First-principles data

1. amorphous InGaZnO<sub>4</sub>, O atom (neighbours Ga at 1.91 Å (which has 4 O), In at 2.13 Å (3 O), In at 2.20 Å (5 O); 2.96 Å from the defect) at an O vacancy holding one H (charge 0; as H on metal; the missing O was bonded to 3 In and 1 Zn; nearest metals Zn at 1.8 Å, In at 2.2 Å, In at 2.4 Å, In at 2.4 Å and Ga at 3.7 Å): LAK on r2SCAN geometries (remark: not checked against measurements; a learned potential made the glass; it may ionize in a larger cell; this form is never the stable one in HSE06) isotropic ¹⁷O hyperfine coupling -52.8 MHz, principal ¹⁷O hyperfine value (smallest in size) -39.4 MHz, principal ¹⁷O hyperfine value (middle in size) -39.9 MHz, principal ¹⁷O hyperfine value (largest in size) -79.1 MHz
2. amorphous indium gallium zinc oxide with an atomic ratio of In:Ga:Zn = 5:1:6, O atom (neighbours Ga at 1.92 Å (which has 5 O), Zn at 1.96 Å (4 O), In at 2.09 Å (4 O); 2.94 Å from the defect) at an O vacancy with one H 3.5 Å away (charge 0; as H on metal; the missing O was bonded to 3 In; the metals nearest to the vacant site are In at 2.0 Å, In at 2.3 Å, In at 2.5 Å, In at 2.8 Å and Zn at 3.4 Å): HSE06 on r2SCAN geometries (remark: not checked against measurements; a learned potential made the glass; it may ionize in a larger cell; this form is never the stable one in HSE06) isotropic ¹⁷O hyperfine coupling -31.1 MHz, principal ¹⁷O hyperfine value (smallest in size) -21.9 MHz, principal ¹⁷O hyperfine value (middle in size) -22.4 MHz, principal ¹⁷O hyperfine value (largest in size) -49.0 MHz